First-principles data

According to r2SCAN + spin-orbit coupling, cobalt ruthenium sulfide (CoRuS₄) (P2₁/c, no. 14) has a magnetocrystalline anisotropy energy per unit volume of 0.087 MJ/m³ and an anisotropy energy E_ani of 0.048 meV per magnetic atom.
According to r2SCAN + spin-orbit coupling, potassium chromium vanadium oxide (KCrV₂O₇) (P2/c, no. 13) has a magnetocrystalline anisotropy energy per unit volume of 0.036 MJ/m³ and an anisotropy energy E_ani of 0.030 meV per magnetic atom.